DFT results

InRh2Y (Fm-3m, no. 225), (111) surface
functional: DFT (r2SCAN)
surface energy per unit area: 1.7 J/m^2

CdSe2 (Pbca), (001) surface
functional: DFT (r2SCAN)
surface energy per unit area: 0.2 J/m^2

RuS2 (Pnnm, no. 58), (110) surface
functional: DFT (r2SCAN)
remark: may be polar
surface energy per unit area: 1.4 J/m^2

Co4ZrLu (F-43m, no. 216), (210) surface, nonmagnetic calculation
functional: DFT (PBEsol)
surface energy per unit area: 2.5 J/m^2

Ga3OCl5 (P-1, no. 2), (32-1) surface
functional: r2SCAN+rVV10
surface energy per unit area: 0.2 J/m^2

Be2RuSi (P4/mmm, no. 123), (110) surface
functional: DFT (PBEsol)
surface energy per unit area: 1.8 J/m^2

MgCd2As2 (I41/acd), (110) surface
functional: r2SCAN+rVV10
surface energy per unit area: 0.7 J/m^2

Cu2Cs2GeSe4 (Ibam, no. 72), (101) surface
functional: DFT (r2SCAN)
surface energy per unit area: 0.2 J/m^2

Bi2TeS2 (R3m, no. 160), (01-18) surface
functional: r2SCAN+rVV10
surface energy per unit area: 0.4 J/m^2

HgCu2SiS4 (I-42m, no. 121), (001) surface
functional: DFT (r2SCAN)
surface energy per unit area: 0.4 J/m^2

Tl2PdAs2Se5 (C2/c), (110) surface
functional: r2SCAN+rVV10
remark: perhaps lowered by a distortion
surface energy per unit area: 0.2 J/m^2

pyrite-type ZnSe2, (100) surface
functional: r2SCAN+rVV10
surface energy per unit area: 0.4 J/m^2

Y3C (Immm), (011) surface
functional: r2SCAN+rVV10
surface energy per unit area: 1.2 J/m^2

SnSeS (R3m, no. 160), (01-18) surface
functional: r2SCAN+rVV10
surface energy per unit area: 0.4 J/m^2

AgBS2 (I-42d), (102) surface
functional: DFT (r2SCAN)
surface energy per unit area: 0.3 J/m^2

BPH6 (R3, no. 146), (10-10) surface
functional: r2SCAN+rVV10
surface energy per unit area: 0.1 J/m^2

Hf3NiO (Cmcm), (001) surface, no spin
functional: DFT (r2SCAN)
surface energy per unit area: 1.9 J/m^2

Ni2MgBaO6 (R-3, no. 148), (10-14) surface, nonmagnetic calculation
functional: DFT (r2SCAN)
surface energy per unit area: 1.3 J/m^2

Sc2NbMo2C4H (R3m, no. 160), (10-17) surface
functional: DFT (PBEsol)
surface energy per unit area: 1.8 J/m^2

AlBO3 (P6322), (11-21) surface
functional: DFT (r2SCAN)
surface energy per unit area: 1.1 J/m^2

Ti2SnO6 (C2/m), (100) surface
functional: DFT (r2SCAN)
surface energy per unit area: 0.8 J/m^2

Cu2MgSi2 (I4/mmm, no. 139), (112) surface
functional: DFT (PBEsol)
surface energy per unit area: 1.1 J/m^2

Zr2S (P63/mmc, no. 194), (20-21) surface
functional: DFT (r2SCAN)
surface energy per unit area: 1.8 J/m^2

FeNiB2 (P21/m), (102) surface
functional: DFT (r2SCAN)
surface energy per unit area: 2.3 J/m^2